DFT results

BaAl<sub>4</sub>O<sub>7</sub> [Pmn2<sub>1</sub>, #31], point defect Ga<sub>Al</sub> (site 2 of 2), dopant: Ga, 12.5% | DFT-PBEsol | E<sub>onset</sub> (α = 10 μm⁻¹) 5.458 eV | reflectance at 589 nm 8.147 % | 589 nm refractive index 1.799 | extinction coefficient k at 589 nm 0.000 | 193 nm refractive index 2.195 | extinction coefficient k at 193 nm 0.393
HfSSe [P21/m] | HSE06+D3(BJ) | E<sub>onset</sub> (α = 10 μm⁻¹) 2.370 eV | reflectance at 589 nm 31.93 % | 589 nm refractive index 3.596 | extinction coefficient k at 589 nm 0.081 | 193 nm refractive index 2.579 | extinction coefficient k at 193 nm 1.721
tetragonal SiS2 [I-42d], W substituting for Si, 1 in 8 | OFR2 | E<sub>onset</sub> (α = 10 μm⁻¹) 2.542 eV | reflectance at 589 nm 23.12 % | 589 nm refractive index 2.850 | extinction coefficient k at 589 nm 0.072 | 193 nm refractive index 2.294 | extinction coefficient k at 193 nm 1.775
Fe<sub>3</sub>RuAl<sub>12</sub> [Amm2, #38] | DFT-HSE06 | E<sub>onset</sub> (α = 10 μm⁻¹) 1.511 eV | reflectance at 589 nm 44.47 % | 589 nm refractive index 4.585 | extinction coefficient k at 589 nm 1.355 | 193 nm refractive index 1.571 | extinction coefficient k at 193 nm 2.720
CsRbCa<sub>2</sub>As<sub>2</sub> [P4mm, #99] | DD-RSH-CAM | E<sub>onset</sub> (α = 10 μm⁻¹) 2.970 eV | reflectance at 589 nm 19.70 % | 589 nm refractive index 2.596 | extinction coefficient k at 589 nm 0.000 | 193 nm refractive index 0.904 | extinction coefficient k at 193 nm 1.501
Ga<sub>2</sub>Al<sub>3</sub>P<sub>5</sub> [Cm, #8] | DD-r2SCANH | E<sub>onset</sub> (α = 10 μm⁻¹) 3.993 eV | reflectance at 589 nm 24.32 % | 589 nm refractive index 2.946 | extinction coefficient k at 589 nm 0.000 | 193 nm refractive index 2.291 | extinction coefficient k at 193 nm 2.927
Cs<sub>2</sub>LiAgCl<sub>4</sub> [P4mm, #99] | M11 | E<sub>onset</sub> (α = 10 μm⁻¹) 10.16 eV | reflectance at 589 nm 4.044 % | 589 nm refractive index 1.503 | extinction coefficient k at 589 nm 0.000 | 193 nm refractive index 1.574 | extinction coefficient k at 193 nm 0.000
LiHfRhPb [F-43m, #216] | DFT-r2SCAN | E<sub>onset</sub> (α = 10 μm⁻¹) 1.802 eV | reflectance at 589 nm 51.02 % | 589 nm refractive index 5.620 | extinction coefficient k at 589 nm 1.441 | 193 nm refractive index 0.878 | extinction coefficient k at 193 nm 2.766
Ba2SnSiS6 [C2] | mTASK | E<sub>onset</sub> (α = 10 μm⁻¹) 4.205 eV | reflectance at 589 nm 12.05 % | 589 nm refractive index 2.064 | extinction coefficient k at 589 nm 0.000 | 193 nm refractive index 2.540 | extinction coefficient k at 193 nm 0.858
ZnTe [C222, #21] | DFT-PBEsol | E<sub>onset</sub> (α = 10 μm⁻¹) 2.131 eV | reflectance at 589 nm 43.68 % | 589 nm refractive index 4.859 | extinction coefficient k at 589 nm 0.431 | 193 nm refractive index 1.044 | extinction coefficient k at 193 nm 2.250 [experimental value: ZnTe (cubic, F-43m): refractive index 2.7 (at 10600 nm)]
SrCaGe<sub>4</sub>O<sub>10</sub> [P1, #1] | DSH | E<sub>onset</sub> (α = 10 μm⁻¹) 6.827 eV | reflectance at 589 nm 8.256 % | 589 nm refractive index 1.806 | extinction coefficient k at 589 nm 0.000 | 193 nm refractive index 2.117 | extinction coefficient k at 193 nm 0.053
SnSeO<sub>5</sub> [C2/c, #15] | DFT-HSE06 | E<sub>onset</sub> (α = 10 μm⁻¹) 5.475 eV | reflectance at 589 nm 7.303 % | 589 nm refractive index 1.741 | extinction coefficient k at 589 nm 0.000 | 193 nm refractive index 1.981 | extinction coefficient k at 193 nm 0.366